First-principles data

With HSE06 hybrid DFT, we obtain for the (110) chalcopyrite MgSnSb2 surface (6.9 Å film) a calculated E_gap of 0.7 eV.

Calculations on Sc3ZnAl3Si2 [P-62m] with r2SCAN+SOC yield a DOS within ~0.4 eV of EF of 0.445 states/eV per atom.

With r2SCAN meta-GGA, we obtain for Cs at the K position in B1 potassium hydride (1 in 16) a unit cell dimension a of 5.709 angstrom, an average distance from the impurity site to the 6 nearest atoms of 3.007 angstrom and a volume change per atom of 2.947 %.

Calculations on Pu2Pd2In [P4/mbm] with DFT-LDA (remark: not the ground state) yield a DOS within ~0.2 eV of EF of 3.459 states/eV per atom, a spin polarization near the Fermi level of 82.40 % and a largest atomic spin magnetic moment of 4.753 μ_B.

Calculations on the (11-20) TaW3N4 surface [P-6m2] (5.7 Å film) with r2SCAN meta-GGA yield a surface energy σ of 2.1 J/m².

With DFT (PBEsol), we obtain for MoCr4 [I4/m] a B0 of 276 GPa.

Calculations on LaPt2ZnSi [P4/nmm] with optB88-vdW yield a DOS within ~0.4 eV of EF of 0.670 states/eV per atom.

Calculations on La3IrPt [C2/m] with MACE-MPA-0 (machine-learned potential) yield an enthalpy of formation of -0.8 eV atom⁻¹.

Calculations on Y5Te [P4/mmm] with DFT (PBEsol) (remark: without LO-TO splitting) yield a top zone-centre optical mode of 160 cm⁻¹.

With HSE06 hybrid DFT, we obtain for a (010) film of La6Ag5Al (about 8 Å thick ({110} on the underlying cubic axes), with Au for the outermost Ag) a calculated E_gap of 0.0 eV.

Calculations on the (101) LaY4Al5 surface [P4/mmm] (10.6 Å film) with HSE03+SOC (remark: doubtful: it includes the strain energy of another functional's geometry) yield a surface energy σ of 1.3 J/m².

Calculations on AsSeCl [P6_3mc] with r2SCAN+D4 yield an enthalpy of formation of -0.4 eV atom⁻¹.

Calculations on the (10-10) hexagonal beryllium nitride surface (9.8 Å film) with SCAN+rVV10 yield an E_vac − E_CBM of 2.0 eV.

Calculations on a neutral Sb-site vacancy (site 2 of 5) in Sb10Se3 [R-3m] (52-atom cell) with r2SCAN+D3(BJ) yield a DOS within ~0.4 eV of EF of 0.217 states/eV per atom.

With DFT (PBEsol), we obtain for NaCd2InS4 [I-42m] (remark: without LO-TO splitting) a top zone-centre optical mode of 311 cm⁻¹.

Calculations on a neutral Se-site vacancy in Hf4AlC2Se [P-6m2] (32-atom cell) with MS-PBEl yield a DOS within ~0.4 eV of EF of 0.279 states/eV per atom.